First-principles data

With DFT-r2SCAN, we obtain for an O atom (neighbours Ga at 1.88 Å (which has 4 O), In at 2.06 Å (5 O), In at 2.10 Å (5 O); 2.52 Å from the defect) at an O vacancy holding one H (charge -1; as H on metal; the missing O was bonded to 1 In, 1 Ga and 1 Zn; nearest metals In at 1.9 Å, Ga at 2.1 Å, Zn at 2.1 Å, Ga at 2.8 Å and Ga at 3.2 Å) in a-InGaZnO4 (remark: such values missed their lab check; a learned potential made the glass; it may ionize in a larger cell; metals trap two of the electrons, and in HSE06 such forms are almost never as stable as charge +1) a ¹⁷O C_Q of 4.92 MHz and a quadrupolar asymmetry of 0.27.